With OFR2, we obtain for Ba₂SrRuSb₂O₆ (P3̄m1, no. 164) (remark: doubtful: it includes the strain energy of another functional's geometry) an E_mix (ref. Ba₃RuSb₂O₆ and Sr₃RuSb₂O₆, both P3̄m1) of -5.497 meV per atom. With HSE06, we obtain for the (010) facet of Ag₃BrI₂ (Imm2, no. 44) (13.5 Å thick) an ionization potential of 6.67 eV. Calculations on Ti₂Ag (I4/mmm, no. 139) with SCAN+rVV10 yield an average DOS within approximately ±0.4 eV of the Fermi level of 0.725 states/eV per atom. With PBEsol, we obtain for a (100)-oriented slab of CeCu₂Si₂ (approximately 8 Å thick) a WF of 3.96 eV. With r2SCAN+rVV10, we obtain for Mg substituting for Na in Cs2NaCoF6 (R-3m) (1 in 4) a M_tot per cell of 15 μ_B and a largest atomic spin magnetic moment of 3.178 μ_B. With TASK, we obtain for the (110) facet of TaNbSn (I4mm, no. 107) (12.4 Å thick) an average DOS within approximately ±0.2 eV of the Fermi level of 0.706 states/eV per atom. Calculations on the (100) surface of Zn2SiO4 (I-42m) (11.8 Å film) with PBEsol yield an electron affinity χ of 5.42 eV. With PBEsol, we obtain for an arsenic-for-nitrogen substitution (As(N)) (site 2 of 2) in orthorhombic MgGeN₂ (1/16 substitution) an energy of substitution of 2.73 eV. Calculations on a neutral Ti vacancy in Zr3TiO (Pm-3m) (35-atom cell) with r2SCAN yield an average outward breathing displacement of the defect's nearest neighbours of 0.061 angstrom and a maximum host-atom displacement of 0.096 angstrom. With PET-OMAD-S (machine-learned potential), we obtain for Pt8ZnIn5Ga2 (Amm2) a highest phonon frequency at q = 0 for the cell used in the calculation of 206.8 cm^-1. With HSE06, we obtain for a selenium-for-nitrogen substitution (Se(N)) (site 4 of 4) in HfZr₇N₈ (C2/m, no. 12) (1/24 substitution) an average DOS within approximately ±0.4 eV of the Fermi level of 0.288 states/eV per atom. Calculations on a neutral Sc vacancy in Sc2Al3N5 (Imm2) (50-atom cell) with PBEsol yield a M_tot per cell of 1 μ_B and a largest atomic spin magnetic moment of 0.559 μ_B.